Calculated properties

formula & space group & case & method & result \\
\hline
ordered AgSn0.5Ge0.5Br3 & R3, No. 146 & sulfur-on-bromine substitution (SBr) (site 1 of 2), substituted fraction x = 1/18 & GGA-PBEsol & ΔE_sub 1.15 eV \\
Ta2TeSe2 & Pm, No. 6 & - & PET-OMat-S (machine-learned potential) & VRH shear modulus G 24.63 GPa; E_Hill 58.96 GPa; maximum zone-centre vibrational frequency of the computational cell 255.3 cm-1; polycrystalline Poisson's ratio ν (Hill average) 0.197; vL (polycrystal) 2.644 km/s; transverse wave speed cT in a polycrystalline solid 1.625 km/s \\